DFT results

amorphous Sb27Ge19Se54 was studied in r2SCAN+rVV10 (remark: a learned potential made the glass), where its site-averaged Ge Born charge equals 2.26 e, its site-averaged Sb Born charge equals 2.33 e and its site-averaged Se Born charge equals -1.99 e.
a-Ge$_{2}$SeS was studied in r2SCAN+rVV10 (remark: a learned potential made the glass), where its site-averaged Ge Born charge equals 2.00 e, its site-averaged S Born charge equals -2.14 e and its site-averaged Se Born charge equals -1.86 e.
a-Si$_{33.2}$Mg$_{9.9}$O$_{18.2}$N$_{38.7}$ was studied in r2SCAN+rVV10 (remark: a learned potential made the glass), where its site-averaged Mg Born charge equals 2.11 e, its site-averaged N Born charge equals -2.32 e, its site-averaged O Born charge equals -1.99 e and its site-averaged Si Born charge equals 3.18 e.
a-Hf-Lu-O (cation ratio Hf:Lu = 75:25) was studied in r2SCAN+rVV10 (remark: a learned potential made the glass), where its site-averaged Hf Born charge equals 4.92 e, its site-averaged Lu Born charge equals 3.79 e and its site-averaged O Born charge equals -2.47 e.